Simulation summary

[r²SCAN] NaBiCdO4 (Imma): Bader volume averaged over Na sites = 9.6 Å³, Bader volume averaged over Bi sites = 13.2 Å³, Bader volume averaged over Cd sites = 15.4 Å³, Bader volume averaged over O sites = 16.7 Å³